Calculated properties

| compound | space group | functional | remark | ΔEf [eV atom⁻¹] |
|---|---|---|---|---|
| C4Nb2Zr3 | No. 12 | DFT (PBEsol) | - | -0.83 |
| Au3Ga2 | P-3m1 | r2SCAN meta-GGA | - | -0.15 |
| Au4Li | No. 71 | HSE06 hybrid DFT | doubtful: it includes the strain energy of another functional's geometry | -0.23 |
| Rh3Zn2 | No. 166 | optPBE-vdW | - | -0.07 |
| Y3SbO6 | R-3 | r2SCAN+rVV10 | doubtful: it includes the strain energy of another functional's geometry | -3.23 |
| CrPt | No. 123 | SCAN | doubtful: it includes the strain energy of another functional's geometry | -0.45 |
| HfNbO6Pb2 | No. 123 | DFT-LDA | doubtful: it includes the strain energy of another functional's geometry | -2.58 |
| N6Sc8Zr | No. 148 | r2SCAN+SOC | doubtful: it includes the strain energy of another functional's geometry | -1.76 |
| PtFeGe2O6 | Cmmm | PBE+U | - | -1.65 |
| Ti3Co3Ge2Si | P-62m | PET-OMat-S (machine-learned potential) | - | -0.67 |
| strontium trisulfide | No. 113 | MACE-MPA-0 (machine-learned potential) | - | -0.96 |
| AgAl3NiPtZr3 | No. 174 | WC | doubtful: it includes the strain energy of another functional's geometry | -0.68 |